Computed values

HSE06 ΔSCF on r2SCAN+rVV10 geometries predicts that a Zn atom (bonded to 2 O of the surface) of the adsorbed product of the step O-H* + O-ZnEt* → (O)2Zn* + C2H6 (earlier: ZnEt2 binds at O-H and loses Et as C2H6) on a-InGaZnO<sub>4</sub> (6.9 OH/nm²) (surface coverage 0.86 nm⁻²) (remark: its lab check passed, but had no case like this; one small patch, and a learned potential made the glass; the surface is metastable, as it has a lower form; its calibration, in a metal, may not carry over; the product may have lower forms) has a Zn 2p3/2 core ionization energy (relative to the vacuum level of the surface with no adsorbate, calibrated using one experimental peak) of 1027.84 eV.